Simulation summary

## gaseous [(AlH3)2]⁻, doublet, rearranged, anion of: aluminium trihydride dimer
ωB97X-D3(BJ) results
algebraically smallest Hirshfeld charge of an individual aluminum atom: 0.01 e
most positive aluminum Hirshfeld atomic charge: 0.20 e
algebraically smallest Hirshfeld charge of an individual hydrogen atom: -0.22 e
most positive hydrogen Hirshfeld atomic charge: -0.15 e
lowest integrated spin density on a single Al atom (Hirshfeld partitioning): 0.06
highest Hirshfeld atomic spin density on any Al atom: 0.80